{"formula": "zinc-blende InP", "sg": "F-43m", "case": "Pt on In's site, net spin 3 μB at charge 0 and 2 μB at charge -1", "xc": "HSE06 hybrid DFT", "remark": "the spin is unsure; such barriers missed their lab check, and real ones can be far lower", "Marcus barrier for electron capture in charge state 0 [eV]": 0.14, "activation barrier for capture of a hole at charge -1, Marcus model [eV]": 0.47}
{"formula": "4H-SiC", "case": "C_i–Mg_Si, cubic-like Si lattice site (k), N↑ − N↓ = 1 at charge +1 and 0 at charge 0 (moments in μB), local-minimum but not lowest-energy structure at charge +1", "xc": "DD-r²SCAN", "remark": "such barriers missed their lab check, and real ones can be far lower", "activation barrier for capture of a hole at charge 0, Marcus model [eV]": 0.00}
{"formula": "beta-Ga2O3", "sg": "C2/m, no. 12", "case": "point defect P_O, O site, CN = 4 (Ga), d_avg = 2.01 Å, M = 1 μB (q = +4), 0 μB (q = +3)", "xc": "r2SCAN meta-GGA", "remark": "it has rearranged away from the named sites; one charge is never the lowest (negative U); the same atoms are lower as another defect; an unsure charge correction; one vibration describes it poorly; such barriers missed their lab check, and real ones can be far lower", "Marcus barrier for electron capture in charge state +4 [eV]": 0.11}
{"formula": "rutile TiO2", "sg": "P42/mnm", "case": "Mn on Ti's site, net spin 4 μB at charge +1 and 3 μB at charge 0", "xc": "DD-r²SCAN", "remark": "the same atoms are lower as another defect; depends on the cell's size; from an extrapolated curve; such barriers missed their lab check, and real ones can be far lower", "Marcus barrier for electron capture in charge state +1 [eV]": 0.98}
{"formula": "ZnSe", "case": "point defect Se_Zn, net magnetization 0 μB (q = 0), 1 μB (q = -1)", "xc": "r2SCAN meta-GGA", "remark": "a lower electronic state was found; one vibration describes it poorly; from an extrapolated curve; such barriers missed their lab check, and real ones can be far lower", "Marcus barrier for electron capture in charge state 0 [eV]": 0.09, "classical activation energy for hole capture at charge -1, from the CC diagram [eV]": 0.21, "activation barrier for capture of a hole at charge -1, Marcus model [eV]": 0.09}
{"formula": "Ge", "case": "N_Ge–B_Ge, net magnetization 0 μB (q = 0), 1 μB (q = -1)", "xc": "DD-r²SCAN", "remark": "the pair isn't bound at some charges; such barriers missed their lab check, and real ones can be far lower", "Marcus barrier for electron capture in charge state 0 [eV]": 0.09, "activation barrier for capture of a hole at charge -1, Marcus model [eV]": 0.66}
{"formula": "GaAs", "case": "V_Ga–Zn_Ga, net magnetization 0 μB (q = -2), 1 μB (q = -3)", "xc": "r2SCAN meta-GGA", "remark": "the same atoms are lower as another defect; the spin is unsure; the pair isn't bound at some charges; other motions may carry the capture; such barriers missed their lab check, and real ones can be far lower", "activation barrier for capture of a hole at charge -3, Marcus model [eV]": 0.78}
{"formula": "hexagonal La2O3", "sg": "P-3m1", "case": "Fe on La's site, net spin 6 μB at charge +1 and 5 μB at charge 0", "xc": "DD-r²SCAN", "remark": "the host also self-traps holes; such barriers missed their lab check, and real ones can be far lower", "activation barrier for capture of a hole at charge 0, Marcus model [eV]": 0.00}
{"formula": "InGaZnO4", "sg": "P2/m", "case": "Hf on In's site next to a vacancy of Ga, with its cations ordered, on the In site with 6 O neighbours at a mean 2.19 Å, net spin 0 μB at charge +2 and 1 μB at charge +1, in a metastable form at charge +2 and +1", "xc": "HSE06 hybrid DFT", "remark": "the same atoms are lower as another defect; the spin is unsure; may be a broken-symmetry spin state; the carrier's state changes on the way, so the curve is extrapolated; the carrier changes its orbital on the way; such barriers missed their lab check, and real ones can be far lower", "Marcus barrier for electron capture in charge state +2 [eV]": 0.43}
{"formula": "Si", "case": "Pt_Si–Ge_Si, net magnetization 1 μB (q = +1), 0 μB (q = 0)", "xc": "HISS", "remark": "the spin is unsure; the pair isn't bound at some charges; the carrier changes its orbital on the way; such barriers missed their lab check, and real ones can be far lower", "activation barrier for capture of a hole at charge 0, Marcus model [eV]": 0.13}
{"formula": "c-BN", "case": "point defect N_B, net magnetization 0 μB (q = +2), 1 μB (q = +1)", "xc": "HSE06 hybrid DFT", "remark": "the carrier changes its orbital on the way; such barriers missed their lab check, and real ones can be far lower", "Marcus barrier for electron capture in charge state +2 [eV]": 0.53, "classical activation energy for hole capture at charge +1, from the CC diagram [eV]": 0.00, "activation barrier for capture of a hole at charge +1, Marcus model [eV]": 0.06}
{"formula": "β-Si3N4", "sg": "P6_3/m, no. 176", "case": "V_N–P_Si, N site, CN = 3 (Si), d_avg = 1.74 Å, M = 1 μB (q = +1), 0 μB (q = 0)", "xc": "r2SCAN meta-GGA", "remark": "one charge is never the lowest (negative U); such barriers missed their lab check, and real ones can be far lower", "activation barrier for capture of a hole at charge 0, Marcus model [eV]": 0.00}